We ran rev-vdW-DF2 on the band of the rock of CH3 bonded to Si (the highest in wavenumber of 3 such; 2 modes per cell) at the reacting site after the step O-H* + SiMe3(OEt) → O-SiMe2(OEt)* + CH4 on OH-terminated α-cristobalite SiO2(101) with 4.9 single Si-OH groups per nm² (slab model with a cell area of 1.6 nm²) (remark: not checked against measurements; the product may have lower forms) and found that its infrared intensity (per cell, field normal to the surface) is 21 km/mol.
We ran GGA-PBEsol on the band of the Ga-O stretch of OH bonded to Ga (the lower in wavenumber of 2 such; one mode per cell) at the reacting site after the step O-ZrCl3* + H2O → O-ZrCl2(OH)* + HCl (earlier: ZrCl4 binds at O-H and loses Cl as HCl) on amorphous InGaZnO4 with 6.9 OH/nm² (slab model with a cell area of 1.2 nm²) (remark: not checked against measurements; one small patch, and a learned potential made the glass; other bonds also changed, which the equation doesn't show; the product may have lower forms) and found that its infrared intensity (per cell, field normal to the surface) is 0.1 km/mol.
We ran GGA-PBEsol on the band of the bend of CH bonded to two C and Hf (mixed with the C-C stretch of CH bonded to two C and Hf; antisymmetric deformation of CH3 bonded to N; the highest in wavenumber of 6 such; 2 modes per cell) at the reacting site after the step HfCp(NMe2)3 → Hf(C5H5)(NMe2)2* + NMe2* on Si(100)-p(2×2) (clean, buckled dimers) (slab model with a cell area of 1.2 nm²) (remark: not checked against measurements; the product may have lower forms; rough, from few k-points) and found that its infrared intensity (per cell, summed over both in-plane directions) is 14 km/mol.
When the band of the antisymmetric N-H stretch of hydrogen-bonded NH2 bonded to Si (one mode per cell) at the reacting site after the step N-H* + Si(nPr)(OMe)3 → N-Si(nPr)(OMe)2* + MeOH on (0001)-oriented β-Si3N4 with 6.0 NH2 and 6.0 NH surface species per nm² (slab model with a cell area of 1.5 nm²) is calculated with GGA-PBEsol (remark: not checked against measurements; the product may have lower forms), the infrared intensity (per cell, field normal to the surface) is 19 km/mol.
We ran rev-vdW-DF2 on the band of the rock of CH3 bonded to Al (the lower in wavenumber of 2 such; one mode per cell) at the reacting site after the step AlMe2(OiPr) → AlMe(OiPr)* + Me* on bare (0001)-oriented Ru (slab model with a cell area of 1.0 nm²) (remark: not checked against measurements; the product may have lower forms) and found that its infrared intensity (per cell, field normal to the surface) is 0.3 km/mol.
When the band of the antisymmetric deformation of CH3 bonded to C (2 modes per cell) at the reacting site after the step O-H* + Ru(EtCp)2 → O-Ru(EtCp)* + EtCpH on hydroxylated α-Al2O3(0001), with 15.3 bridging OH per nm² (1.4 nm² cell) is calculated with r²SCAN+rVV10 (remark: not checked against measurements; the product may have lower forms), the infrared intensity (per cell, field normal to the surface) is 8.4 km/mol.